DFT results

- Ru8GeSi7 (space group P4/mmm): r2SCAN lattice parameter along the a axis 4.133 Å, cell length c 11.72 Å
- MnFe5Pd2 (space group Pmmm): PBEsol lattice parameter along the a axis 4.028 Å, unit cell dimension b 4.068 Å, cell length c 6.136 Å
- Mg2VI6 (space group P-31m): HSE06+D3 lattice parameter along the a axis 7.151 Å, cell length c 7.030 Å, theoretical density 4.592 g/cc, mean nearest-neighbour distance 2.871 Å, average interlayer distance d 7.030 Å
- SrPdAu4 (space group P-6m2): r2SCAN lattice parameter along the a axis 5.618 Å, cell length c 4.544 Å
- CrMnPd6 (space group P4/mmm), substitutional Cu impurity at the Mn site (Cu_Mn), 1 in every 4 substituted: r2SCAN lattice parameter along the a axis 3.892 Å, cell length c 7.777 Å, average distance from the dopant site to its 12 nearest neighbors 2.740 Å, change in cell volume per atom -0.446 %
- Ca5Mg (space group P4/mmm): r2SCAN lattice parameter along the a axis 4.013 Å, cell length c 14.66 Å
- RbKLu2P2O (space group I4mm): HSE06 lattice parameter along the a axis 6.406 Å, unit cell dimension b 6.406 Å, cell length c 17.09 Å, theoretical density 5.233 g/cc, mean nearest-neighbour distance 2.683 Å, average distance between Rb and its 14 nearest neighbours 3.730 Å
- SrAu2Zn2 (space group I4/mmm): r2SCAN lattice parameter along the a axis 4.260 Å, cell length c 11.75 Å, theoretical density 9.535 g/cc, mean nearest-neighbour distance 2.761 Å, shortest interatomic distance 2.620 Å
- ZrSnS3Se (space group Imm2), substitutional Ga impurity at the Sn site (Ga_Sn), 1 in every 4 substituted: r2SCAN lattice parameter along the a axis 7.119 Å, unit cell dimension b 7.632 Å, cell length c 10.84 Å, average distance from the dopant site to its 6 nearest neighbors 2.605 Å, change in cell volume per atom -0.852 %
- InGaZnO4 (space group R3m), substitutional Pb impurity at the In site (Pb_In), 1 in every 4 substituted: r2SCAN lattice parameter along the a axis 3.343 Å, cell length c 25.84 Å, average distance from the dopant site to its 6 nearest neighbors 2.310 Å, change in cell volume per atom 2.259 %
- AgCuO2 (space group P63/mmc), Cd substituting for Cu, 1 in 8: r2SCAN lattice parameter along the a axis 3.010 Å, cell length c 12.33 Å, average distance from the dopant site to its 6 nearest neighbors 2.169 Å, change in cell volume per atom 3.382 %
- Zr6N5O (space group C2/m): r2SCAN lattice parameter along the a axis 5.625 Å, unit cell dimension b 9.753 Å, cell length c 5.617 Å, theoretical density 7.242 g/cc, mean nearest-neighbour distance 2.252 Å, lattice angle β of the conventional cell 109.5 degrees
- RbK2Br3 (space group P-3m1): r2SCAN lattice parameter along the a axis 4.743 Å, cell length c 11.65 Å, theoretical density 2.951 g/cc, mean nearest-neighbour distance 3.338 Å, average distance between Rb and its 6 nearest neighbours 3.434 Å
- Cu2GeTe3 (space group Imm2), substitutional Cd impurity at the Cu site (Cd_Cu), 25% Cd doping: r2SCAN lattice parameter along the a axis 4.546 Å, unit cell dimension b 12.79 Å, cell length c 5.898 Å, average distance from the dopant site to its 4 nearest neighbors 2.836 Å, change in cell volume per atom 6.549 %
- BaAl2Sn2 (space group P4/nmm): r2SCAN lattice parameter along the a axis 5.112 Å, cell length c 10.56 Å
- Sc6MnGa5 (space group Immm), Lu substituting for Sc (next to 6 Ga, 2 Mn and 6 Sc), 1 in 12: r2SCAN lattice parameter along the a axis 4.694 Å, unit cell dimension b 6.615 Å, cell length c 14.04 Å, average distance from the dopant site to its 14 nearest neighbors 3.070 Å, change in cell volume per atom 1.017 %
- NbNi2Te2Se (space group P-1): r²SCAN+rVV10 lattice parameter along the a axis 3.566 Å, unit cell dimension b 7.489 Å, cell length c 10.04 Å
- In2TeSe (space group Cm): r²SCAN+D3(BJ) lattice parameter along the a axis 11.87 Å, unit cell dimension b 4.253 Å, cell length c 5.034 Å
- Sc4Pt3Ga (space group R-3m): r2SCAN lattice parameter along the a axis 4.662 Å, cell length c 22.96 Å, theoretical density 9.621 g/cc, mean nearest-neighbour distance 2.808 Å, shortest interatomic distance 2.776 Å
- Ba2SrO3 (space group Fddd), Cl substituting for O (site 1 of 2), 1 in 12: r2SCAN lattice parameter along the a axis 7.731 Å, unit cell dimension b 10.98 Å, cell length c 23.33 Å, average distance from the dopant site to its 6 nearest neighbors 2.982 Å, change in cell volume per atom 3.791 %
- RhSbO4 (space group P21/c), substitutional Ti impurity at the Sb site (Ti_Sb), 12.5% Ti doping: r2SCAN lattice parameter along the a axis 5.563 Å, unit cell dimension b 4.613 Å, cell length c 5.604 Å, average distance from the dopant site to its 6 nearest neighbors 1.962 Å, change in cell volume per atom -0.950 %
- Mg4Cu5Zn (space group P4/mmm): r2SCAN lattice parameter along the a axis 3.090 Å, cell length c 15.27 Å
- IrMoO5 (space group Amm2), substitutional Ta impurity at the Mo site (Ta_Mo), 1 in every 4 substituted: r2SCAN lattice parameter along the a axis 3.753 Å, unit cell dimension b 3.907 Å, cell length c 12.43 Å, average distance from the dopant site to its 6 nearest neighbors 1.975 Å, change in cell volume per atom 0.695 %
- Sc6AsS5 (space group C2/m): r2SCAN lattice parameter along the a axis 6.439 Å, unit cell dimension b 11.14 Å, cell length c 6.440 Å, theoretical density 3.849 g/cc, mean nearest-neighbour distance 2.616 Å, lattice angle β of the conventional cell 109.5 degrees